* monoclinic HfO2 (space group P2_1/c, #14), O-site Br (BrO), O site, CN = 3 (Hf), d_avg = 2.08 Å, M = 0 μB (q = +5), 1 μB (q = +4): DD-r2SCAN (remark: it has rearranged away from the named sites; a lower electronic state was found; one charge is never the lowest (negative U); an unsure charge correction; such values missed their lab check) energy released on relaxing charge state +5 from the equilibrium geometry of charge state +4 to its own 1.96 eV, Huang–Rhys factor S for relaxation in charge state +5 from the geometry of charge state +4 32, effective vibrational quantum ħΩ at charge +5 along the generalized coordinate Q between charge states +5 and +4 59 meV, energy released on relaxing charge state +4 from the equilibrium geometry of charge state +5 to its own 2.26 eV, Huang–Rhys factor S for relaxation in charge state +4 from the geometry of charge state +5 70, effective vibrational quantum ħΩ at charge +4 along the generalized coordinate Q between charge states +5 and +4 30 meV
* alpha-Al2O3 (space group R-3c, #167), O vacancy (VO), total magnetization (μB): 1 for q = -1, 0 for q = -2: DD-r2SCAN (remark: one charge is never the lowest (negative U); a lower electronic state was found; such values missed their lab check) energy released on relaxing charge state -1 from the equilibrium geometry of charge state -2 to its own 1.60 eV, Huang–Rhys factor S for relaxation in charge state -1 from the geometry of charge state -2 30, effective vibrational quantum ħΩ at charge -1 along the generalized coordinate Q between charge states -1 and -2 46 meV, energy released on relaxing charge state -2 from the equilibrium geometry of charge state -1 to its own 1.53 eV, Huang–Rhys factor S for relaxation in charge state -2 from the geometry of charge state -1 28, effective vibrational quantum ħΩ at charge -2 along the generalized coordinate Q between charge states -1 and -2 46 meV
* A-La2O3, La-site Zn (ZnLa), total magnetization (μB): 0 for q = -1, 1 for q = -2: DD-r2SCAN (remark: one charge is never the lowest (negative U); such values missed their lab check) energy released on relaxing charge state -1 from the equilibrium geometry of charge state -2 to its own 1.68 eV
* AlN, N-site Si (SiN), total magnetization (μB): 3 for q = +2, 2 for q = +1: r2SCAN (remark: the spin is unsure; such values missed their lab check) energy released on relaxing charge state +2 from the equilibrium geometry of charge state +1 to its own 0.67 eV, Huang–Rhys factor S for relaxation in charge state +2 from the geometry of charge state +1 13, effective vibrational quantum ħΩ at charge +2 along the generalized coordinate Q between charge states +2 and +1 42 meV, energy released on relaxing charge state +1 from the equilibrium geometry of charge state +2 to its own 0.72 eV, Huang–Rhys factor S for relaxation in charge state +1 from the geometry of charge state +2 14, effective vibrational quantum ħΩ at charge +1 along the generalized coordinate Q between charge states +2 and +1 42 meV
* In3AlAs4 (space group P-43m), interstitial Cl, an ordered alloy: r2SCAN+rVV10 with HSE06 band edges (remark: a lower state may be missing; unreliable, as a larger cell changes the relaxation energy greatly) relaxation energy E_rel (hole capture, initial charge -1) 0.79 eV
* 4H-SiC (space group P6_3mc, #186), Rh in an interstitial position (Rh_{i}), total magnetization (μB): 1 for q = +2, 2 for q = +1: HSE06 (remark: the spin is unsure; such values missed their lab check) energy released on relaxing charge state +2 from the equilibrium geometry of charge state +1 to its own 0.46 eV, Huang–Rhys factor S for relaxation in charge state +2 from the geometry of charge state +1 8.5, effective vibrational quantum ħΩ at charge +2 along the generalized coordinate Q between charge states +2 and +1 47 meV, energy released on relaxing charge state +1 from the equilibrium geometry of charge state +2 to its own 0.42 eV, Huang–Rhys factor S for relaxation in charge state +1 from the geometry of charge state +2 8.2, effective vibrational quantum ħΩ at charge +1 along the generalized coordinate Q between charge states +2 and +1 44 meV
* beta-Si3N4 (space group P6_3/m, #176), Si-site Ge adjacent to a N vacancy (GeSi–VN), 3-fold Si-coordinated N site, mean distance 1.74 Å, total magnetic moment 0 μB for q = +1 and 1 μB for q = 0, metastable configuration for q = 0: r2SCAN (remark: such values missed their lab check) energy released on relaxing charge state +1 from the equilibrium geometry of charge state 0 to its own 0.80 eV, Huang–Rhys factor S for relaxation in charge state +1 from the geometry of charge state 0 18, effective vibrational quantum ħΩ at charge +1 along the generalized coordinate Q between charge states +1 and 0 36 meV, energy released on relaxing charge state 0 from the equilibrium geometry of charge state +1 to its own 0.80 eV, Huang–Rhys factor S for relaxation in charge state 0 from the geometry of charge state +1 18, effective vibrational quantum ħΩ at charge 0 along the generalized coordinate Q between charge states +1 and 0 36 meV
* α-quartz SiO2 (space group P3_221, #154), O vacancy adjacent to a Si vacancy (VO–VSi), total magnetization (μB): 1 for q = -1, 0 for q = -2: HSE06 (remark: it has rearranged away from the named sites; such values missed their lab check) energy released on relaxing charge state -1 from the equilibrium geometry of charge state -2 to its own 1.34 eV, Huang–Rhys factor S for relaxation in charge state -1 from the geometry of charge state -2 30, effective vibrational quantum ħΩ at charge -1 along the generalized coordinate Q between charge states -1 and -2 36 meV, energy released on relaxing charge state -2 from the equilibrium geometry of charge state -1 to its own 1.42 eV, Huang–Rhys factor S for relaxation in charge state -2 from the geometry of charge state -1 31, effective vibrational quantum ħΩ at charge -2 along the generalized coordinate Q between charge states -1 and -2 38 meV
* diamond cubic Si (space group Fd-3m), interstitial Ti, net spin 2 μB at charge +2 and 3 μB at charge +1: HSE06 (remark: this level is far from its measurements; such values missed their lab check) energy released on relaxing charge state +2 from the equilibrium geometry of charge state +1 to its own 0.06 eV, Huang–Rhys factor S for relaxation in charge state +2 from the geometry of charge state +1 2.2, effective vibrational quantum ħΩ at charge +2 along the generalized coordinate Q between charge states +2 and +1 27 meV, energy released on relaxing charge state +1 from the equilibrium geometry of charge state +2 to its own 0.06 eV, Huang–Rhys factor S for relaxation in charge state +1 from the geometry of charge state +2 2.2, effective vibrational quantum ħΩ at charge +1 along the generalized coordinate Q between charge states +2 and +1 28 meV
* m-ZrO2, Zr-site Re (ReZr), total magnetic moment 2 μB for q = -1 and 1 μB for q = -2, metastable configuration at q = -1: HSE06 (remark: one charge is never the lowest (negative U); the spin is unsure; such values missed their lab check) energy released on relaxing charge state -1 from the equilibrium geometry of charge state -2 to its own 0.98 eV, Huang–Rhys factor S for relaxation in charge state -1 from the geometry of charge state -2 34, effective vibrational quantum ħΩ at charge -1 along the generalized coordinate Q between charge states -1 and -2 23 meV, energy released on relaxing charge state -2 from the equilibrium geometry of charge state -1 to its own 0.87 eV, Huang–Rhys factor S for relaxation in charge state -2 from the geometry of charge state -1 26, effective vibrational quantum ħΩ at charge -2 along the generalized coordinate Q between charge states -1 and -2 26 meV
* GaN, Ga vacancy adjacent to H in an interstitial position (V_{Ga}–H_{i}), total magnetization (μB): 1 for q = +1, 2 for q = 0: DD-r2SCAN (remark: the spin is unsure; may be a broken-symmetry spin state; such values missed their lab check) energy released on relaxing charge state +1 from the equilibrium geometry of charge state 0 to its own 0.66 eV, Huang–Rhys factor S for relaxation in charge state +1 from the geometry of charge state 0 17, effective vibrational quantum ħΩ at charge +1 along the generalized coordinate Q between charge states +1 and 0 34 meV, energy released on relaxing charge state 0 from the equilibrium geometry of charge state +1 to its own 0.54 eV, Huang–Rhys factor S for relaxation in charge state 0 from the geometry of charge state +1 14, effective vibrational quantum ħΩ at charge 0 along the generalized coordinate Q between charge states +1 and 0 33 meV
* ordered Hf0.5Zr0.5O2 (space group Pc, #7), Hf-site Cu (CuHf), total magnetic moment 3 μB for q = +2 and 4 μB for q = +1, metastable configuration at q = +2: HISS (remark: the same atoms are lower as another defect; may be a broken-symmetry spin state; one charge is never the lowest (negative U); the spin is unsure; such values missed their lab check) energy released on relaxing charge state +2 from the equilibrium geometry of charge state +1 to its own 1.30 eV, Huang–Rhys factor S for relaxation in charge state +2 from the geometry of charge state +1 40, effective vibrational quantum ħΩ at charge +2 along the generalized coordinate Q between charge states +2 and +1 27 meV, energy released on relaxing charge state +1 from the equilibrium geometry of charge state +2 to its own 1.43 eV, Huang–Rhys factor S for relaxation in charge state +1 from the geometry of charge state +2 42, effective vibrational quantum ħΩ at charge +1 along the generalized coordinate Q between charge states +2 and +1 29 meV
* ZnO, O vacancy (VO), total magnetization (μB): 0 for q = +2, 1 for q = +1: HSE06 (remark: one charge is never the lowest (negative U); such values missed their lab check) energy released on relaxing charge state +2 from the equilibrium geometry of charge state +1 to its own 1.23 eV, Huang–Rhys factor S for relaxation in charge state +2 from the geometry of charge state +1 74, effective vibrational quantum ħΩ at charge +2 along the generalized coordinate Q between charge states +2 and +1 14 meV, effective vibrational quantum ħΩ at charge +1 along the generalized coordinate Q between charge states +2 and +1 15 meV, luminescence band width at 0 K for capture of a hole by the defect with charge +1 0.41 eV
* β-Ga2O3 (space group C2/m), vacancy of O next to a vacancy of O, on the O site with 3 Ga neighbours at a mean 1.91 Å and the O site with 3 Ga neighbours at a mean 1.87 Å, net spin 0 μB at charge +2 and 1 μB at charge +1: HSE06 (remark: one charge is never the lowest (negative U); such values missed their lab check) energy released on relaxing charge state +2 from the equilibrium geometry of charge state +1 to its own 1.29 eV, Huang–Rhys factor S for relaxation in charge state +2 from the geometry of charge state +1 60, effective vibrational quantum ħΩ at charge +2 along the generalized coordinate Q between charge states +2 and +1 18 meV, effective vibrational quantum ħΩ at charge +1 along the generalized coordinate Q between charge states +2 and +1 19 meV
* diamond-cubic Ge (space group Fd-3m), Ag on Ge's site, net spin 1 μB at charge 0 and 2 μB at charge -1: HISS (remark: the spin is unsure; such values missed their lab check) energy released on relaxing charge state 0 from the equilibrium geometry of charge state -1 to its own 0.07 eV, Huang–Rhys factor S for relaxation in charge state 0 from the geometry of charge state -1 6.8, effective vibrational quantum ħΩ at charge 0 along the generalized coordinate Q between charge states 0 and -1 11 meV, energy released on relaxing charge state -1 from the equilibrium geometry of charge state 0 to its own 0.08 eV, Huang–Rhys factor S for relaxation in charge state -1 from the geometry of charge state 0 6.6, effective vibrational quantum ħΩ at charge -1 along the generalized coordinate Q between charge states 0 and -1 12 meV
* InGaZnO4 (space group P2/m), Hf on In's site next to a vacancy of O, with its cations ordered, on the In site with 6 O neighbours at a mean 2.19 Å and the O site with 3 In + 1 Zn neighbours at a mean 2.12 Å, net spin 1 μB at charge +2 and 0 μB at charge +1, in a metastable form at charge +2: r2SCAN (remark: one charge is never the lowest (negative U); the pair isn't bound at some charges; such values missed their lab check) energy released on relaxing charge state +2 from the equilibrium geometry of charge state +1 to its own 1.12 eV